DFT results

| compound | case | method | remark | result |
|---|---|---|---|---|
| β-Si3N4(0001) with surface group densities of 6.0 nm⁻² for OH and 6.0 nm⁻² for NH | etch step (*N)2(*NH)Si(OH) + H2O(g) + H2O(g) → (*N)2Si(OH)2···*NH2 + H2O(g) (H2O adding across the Si-N back bond (to *NH), with a second H2O as the proton's relay), in-plane cell area of 1.50 nm² | r2SCAN+rVV10 | the surface is metastable, as it has a lower form | ΔZPE‡ (relative to the adsorbed state) -0.11 eV; zero-point energy difference, transition state minus isolated reactants 0.10 eV; zero-point vibrational energy (ZPVE) correction to the coadsorption energy of the two unreacted molecules 0.21 eV; ΔE_ZPE (separated reactants → separated products) 0.16 eV |
| (100) germanium with a 2×1 dimer reconstruction and every dimer atom singly H-terminated | etch step (*Ge)2(*GeH)Ge• + CH2F2(g) → (*Ge)2(*GeH)GeF + CH2F(g) (the dangling bond taking F from CH2F2), in-plane cell area of 1.28 nm² | r2SCAN+rVV10 | - | ΔZPE‡ (relative to the adsorbed state) -0.10 eV; zero-point energy difference, transition state minus isolated reactants -0.08 eV; vibrational zero-point correction to ΔE_ads of the unreacted molecule 0.02 eV; ΔE_ZPE (separated reactants → separated products) -0.16 eV |
| amorphous SiO2 (4.1 F nm⁻²) | ligand transfer F* + BBr3 → Br* + BFBr2, which hands Br to a top Si atom (originally bonded to 3 O and 1 F), cell area 1.45 nm² | r2SCAN+rVV10 | one patch of a glass that a learned potential made; the surface is metastable, as it has a lower form | zero-point energy correction to the activation barrier, relative to the adsorbed state -0.02 eV; zero-point contribution to the energy of the transition state above the separated reactants -0.01 eV; change in zero-point energy on adsorption, before reaction 0.01 eV; ZPVE correction to ΔE_rxn (separated products relative to separated reactants) 0.00 eV |
| clean Si(100)-p(2×2) surface with buckled dimers | etch step CF3I(g) → CF3 (on 1 Si) + I (on 1 Si) (CF3I breaking its C-I bond), in-plane cell area of 1.18 nm² | r2SCAN+rVV10 | - | ΔZPE‡ (relative to the adsorbed state) -0.02 eV; zero-point energy difference, transition state minus isolated reactants -0.02 eV; vibrational zero-point correction to ΔE_ads of the unreacted molecule 0.01 eV; zero-point energy correction to the reaction energy relative to the separated reactants 0.02 eV |